Computed values

GW (G0W0@PBEsol) gives layered LiCoO₂ (pressure: 6 GPa) a computed direct band gap of 1.989 eV.